Computed values

At the PBEsol level, a-Ti54W36N10 (prepared by the melt-quenching technique) (remark: a learned potential made the glass) shows a typical d_NN(N–N) of 3.05 angstrom, a typical interatomic distance from nitrogen to the closest tungsten of 2.30 angstrom, a typical interatomic distance from nitrogen to the closest titanium of 2.01 angstrom, a typical d_NN(W–W) of 2.59 angstrom, a typical interatomic distance from tungsten to the closest titanium of 2.62 angstrom and a typical d_NN(Ti–Ti) of 2.70 angstrom.

At the PBEsol level, a-Ti54Al36N10 (prepared by the melt-quenching technique) (remark: a learned potential made the glass) shows a typical d_NN(N–N) of 2.96 angstrom, a typical interatomic distance from nitrogen to the closest aluminum of 3.25 angstrom, a typical interatomic distance from nitrogen to the closest titanium of 2.00 angstrom, a typical d_NN(Al–Al) of 2.63 angstrom, a typical interatomic distance from aluminum to the closest titanium of 2.66 angstrom and a typical d_NN(Ti–Ti) of 2.69 angstrom.

According to PBEsol, amorphous Mo48N12O40 (melt-quenched) (remark: a learned potential made the glass) has a typical d_NN(N–N) of 3.02 angstrom, a typical interatomic distance from nitrogen to the closest oxygen of 2.63 angstrom, a typical interatomic distance from nitrogen to the closest molybdenum of 1.99 angstrom, a typical d_NN(O–O) of 2.55 angstrom, a typical interatomic distance from oxygen to the closest molybdenum of 2.01 angstrom and a typical d_NN(Mo–Mo) of 2.58 angstrom.